At the r²SCAN level, CaHgP2O7 [P-1, No. 2] shows an E_form of -2.35 eV per atom. At the r²SCAN level, CuZnSe2 [Cm, No. 8] shows an E_form of -0.48 eV per atom. According to r²SCAN, MgPt9In2 [P4/mmm, No. 123] has an E_form of -0.49 eV per atom. According to r²SCAN, Mn4CoPt15 [P4/mmm, No. 123] has an E_form of -0.44 eV per atom.